{"formula": "dhcp Co", "sg": "P6_3/mmc", "xc": "WC", "density of electronic states g(E) within roughly 0.4 eV on either side of the Fermi level [states/eV per atom]": 1.008, "near-EF spin polarization [%]": -55.63, "largest local spin magnetic moment μ_spin [μ_B]": 1.616, "experiment": "Co (phase not stated): ordered moment = 1.71 μB (for Co, net of 3d and 4s parts, neutron diffraction)"}
{"formula": "In5P2As3", "sg": "R3m", "xc": "PET-MAD-S 1.6 (machine-learned potential)", "formation enthalpy [eV/atom]": -0.37}
{"formula": "Cr2O3", "sg": "R-3c", "case": "neutral H interstitial, 40-atom cell", "xc": "PBEsol", "computed largest Eg near the Fermi energy [eV]": 0.914, "computed energy gap between occupied and unoccupied states [eV]": 0.268, "experiment": "undoped Cr2O3 (R-3c): band gap = 3.3 eV (mostly optical)"}
{"formula": "HfZr2S6", "sg": "P-3m1", "case": "(10-10) facet, 8.1 Å slab", "xc": "rVV10", "computed smallest direct gap [eV]": 1.370}
{"formula": "SnGeSe4", "sg": "P2/m", "case": "sheet, 3 layers", "xc": "PBE+D3(BJ)", "remark": "doubtful: the gap is so narrow that the bands may be crossed or inverted", "computed smallest direct gap [eV]": 0.330}
{"formula": "ordered Ga0.5Al0.5Sb", "sg": "P3m1", "case": "(11-20) facet, 8.8 Å slab", "xc": "PBEsol", "ionisation energy [eV]": 4.96}
{"formula": "Bi3SbTe6", "sg": "Pm", "case": "2D form, 3 layers thick", "xc": "r2SCAN+rVV10", "cleaving energy [J/m^2]": 0.29}
{"formula": "HfPt3S3Se5", "sg": "Pm", "case": "2D form, 2 layers thick", "xc": "HSE06", "computed smallest direct gap [eV]": 1.496}
{"formula": "Al6GaBP8", "sg": "F-43m", "xc": "r2SCAN+SOC", "excess enthalpy over a mechanical mixture of P-43m Al3GaP4 and P-43m Al3BP4 [meV/atom]": 21.82}
{"formula": "CaHfO2F2", "sg": "R3m", "case": "(11-20) facet, 5.6 Å slab", "xc": "PBE", "electron affinity (EA) [eV]": 2.73}
{"formula": "InAlN2", "sg": "I-42d", "case": "(110) surface, 6.6 Å film", "xc": "HSE06@PBE", "computed smallest direct gap [eV]": 2.413, "experiment": "Al0.5In0.5N (alloy, wurtzite, P63mc): optical gap = 2.56 eV (film, sputtered on sapphire, degenerate n-type 10^20-10^21 cm-3, Burstein-Moss shifted)"}
{"formula": "ordered Hf0.5Ti0.5O2", "sg": "P2_1", "xc": "PBEsol", "lattice parameter along the a axis [Å]": 4.945, "b [Å]": 5.033, "c [Å]": 5.113, "volumetric mass density [g/cc]": 7.683, "nearest-neighbor distance averaged over all atoms [Å]": 1.984, "conventional unit cell angle β [deg]": 99.51, "experiment": "Hf0.5Ti0.5O2 (Pbcn): density = 7.21 g/cm³"}